We ran r2SCAN meta-GGA on ordered YIn₀.₇₅Ga₀.₂₅ in Pmm2 and found that its formation energy is -0.64 eV atom⁻¹. We ran r²SCAN+rVV10 on KZnSb in P-6m2 and found that its formation energy is -0.49 eV atom⁻¹. We ran r2SCAN meta-GGA on AlZn₂Pd₈ in C2/m and found that its formation energy is -0.47 eV atom⁻¹. We ran r2SCAN meta-GGA on InRhAu₂ in P4/mmm and found that its formation energy is -0.24 eV atom⁻¹.